Calculated properties

Formula	Symmetry	Theory	Result
Ce3S8Tl3U	R-3m	r2SCAN+rVV10	6d orbital population per U atom (occupied states) 2.3; 5f orbital population per U atom (occupied states) 2.8; VBM-referenced center of mass of the occupied U 5f partial DOS -1.26 eV; 3p orbital population per S atom (occupied states) 4.6; VBM-referenced center of mass of the occupied S 3p partial DOS -3.16 eV
ScNbGe	P4/nmm	DFT (r2SCAN)	reflectivity (450 nm) 53 %; reflectivity (550 nm) 50 %; reflectivity (633 nm) 52 %; reflectivity (650 nm) 53 %
CrO5V2	Cc	r2SCAN+U	⟨μ_spin(Cr)⟩ including induced moments 3 μ_B
Ti6MoCo5	Immm	DFT (r2SCAN)	E_form -0.35 eV/atom
C11H14N4O7	P-1	r2SCAN+rVV10	2p orbital population per C atom (occupied states) 2.7; VBM-referenced center of mass of the occupied C 2p partial DOS -4.76 eV; 1s orbital population per H atom (occupied states) 0.7; VBM-referenced center of mass of the occupied H 1s partial DOS -5.22 eV; 2p orbital population per O atom (occupied states) 4.4; VBM-referenced center of mass of the occupied O 2p partial DOS -3.51 eV
Co2GaIn2	Immm	DFT (r2SCAN)	average volume per atom 16.1 Å3/atom
Fe2MgO6Y	P1	r2SCAN+U shifted to the HSE06 gap	n at 589 nm along the indicatrix axis 10° from the crystallographic c axis 2.69; refractive index at 589 nm for light polarized at 11° to b 2.62; 589 nm index of refraction with vibration direction approximately normal to (100) 2.78
Pt6ScZr	P4/mmm	DFT (r2SCAN)	interband ε2 at 3 eV 31; interband ε2 at 5 eV 9.1
C36 Laves phase Co2Ti	-	DFT (r2SCAN)	E_form -0.22 eV/atom
C14H9Cl3N2OS	P-1	r2SCAN+rVV10	hull distance 292 meV atom⁻¹; cohesion energy 5.05 eV/atom; mass density 1.64 g/cm^3
half-Heusler MgNiSb	F-43m	DFT (r2SCAN)	dNN(Mg–Ni) 2.61 angstrom; dNN(Ni–Sb) 2.61 angstrom
ZrGeMoO6	P42nm	r2SCAN+U	hull distance 95 meV atom⁻¹; mass density 5.85 g/cm^3
BaGa2Pd3	P6/mmm	DFT (r2SCAN)	interband ε2 at 0.5 eV 32; interband ε2 at 0.75 eV 29; interband ε2 at 1 eV 23; interband ε2 at 1.25 eV 20; interband ε2 at 1.5 eV 28; interband ε2 at 2 eV 12
Ge7Re4	P-4c2	DFT (r2SCAN)	dNN(Re–Ge) 2.47 angstrom
Na2TiSi4O11·2H2O	P4212	DFT (r2SCAN)	3d orbital population per Ti atom (occupied states) 2.0; VBM-referenced center of mass of the occupied Ti 3d partial DOS -2.20 eV; 1s orbital population per H atom (occupied states) 0.4; VBM-referenced center of mass of the occupied H 1s partial DOS -6.43 eV; 3p orbital population per Si atom (occupied states) 0.9; VBM-referenced center of mass of the occupied Si 3p partial DOS -4.61 eV
CaRh4Si3	P4/mmm	DFT (r2SCAN)	reflectance dip wavelength 700 nm; R at the reflectance dip 52 %
ζ-C3V4	-	DFT (r2SCAN)	shear modulus 165 GPa; Young's modulus of elasticity 412 GPa; Poisson ratio (ν) 0.25; mass density 5.86 g/cm^3; bulk modulus B 273 GPa; universal anisotropy 0.44
Ti4CrMn5	P4/mmm	DFT (r2SCAN)	plasma frequency 4.30 eV; root-mean-square Fermi velocity 3.46 ×10⁵ m/s; resistivity–mean free path product (ρλ) 9.82 ×10⁻¹⁶ Ω m²; min. plasma freq. 3.84 eV; maximum Drude plasma frequency 4.51 eV; ρ0λ along the best axis 8.53 ×10⁻¹⁶ Ω m²
InIrLa4	C2/c	DFT (r2SCAN)	DOS at the Fermi level 0.74 per eV per atom
B5Ca3La3O15	P6_3mc	DFT (r2SCAN)	Ca-site Vzz 3.39 ×10²¹ V/m²; η of the EFG at Ca 0.56; magnitude of the Ca quadrupole coupling constant 3.34 MHz; highest ν_NQR(Ca) 0.693 MHz; La-site Vzz 7.97 ×10²¹ V/m²; η of the EFG at La 0.27
Ir2VW	Cmmm	DFT (r2SCAN)	plasma frequency 6.75 eV; root-mean-square Fermi velocity 5.86 ×10⁵ m/s; resistivity–mean free path product (ρλ) 6.99 ×10⁻¹⁶ Ω m²; min. plasma freq. 6.31 eV; maximum Drude plasma frequency 7.05 eV; ρ0λ along the best axis 6.13 ×10⁻¹⁶ Ω m²
Al4GeS4	Pa-3	DFT (r2SCAN)	dNN(Al–S) 2.29 angstrom; dNN(Al–Ge) 2.46 angstrom
Ag4Se2Te	P1	r2SCAN shifted to the HSE06 gap	n∞ 3.60; electronic part of the relative permittivity (εel) 12.9; n at 589 nm 3.60; optical birefringence (λ → ∞) 1.160; optical anisotropy Δn (589 nm) 0.496; E_onset (direct absorption, α = 1/μm) 1.14 eV
Ag4Au	C2/m	DFT (r2SCAN)	mean Ag Bader volume 16.8 Å3; mean Au Bader volume 19.5 Å3